First-principles data

We ran r2SCAN+rVV10 on the etch step (*Si)(*SiH)2SiH + H2O(g) + H2O(g) → (*SiH)2SiH(OH) + *SiH + H2O(g) (H2O breaking the Si-Si back bond, with a second H2O as the proton's relay) on H-terminated Si(110) (one H per surface Si atom) (in-plane cell area of 1.25 nm²) and found that its dipole moment change Δμ_z per cell (z pointing out of the surface, after minus before the step, any volatile product removed) is 0.15 e Å.

When the etch step (*O)SiF3 + HF(g) + H2O(g) → *OH + H2O(g) + SiF4(g) (HF breaking the last Si-O back bond, with H2O as the proton's relay; once the site has reacted with 2 HF) on α-quartz SiO2(10-10) with 7.6 vicinal silanols per nm² (1.31 nm² cell) is calculated with r2SCAN+rVV10, the dipole moment change Δμ_z per cell (z pointing out of the surface, after minus before the step, any volatile product removed) is -0.04 e Å.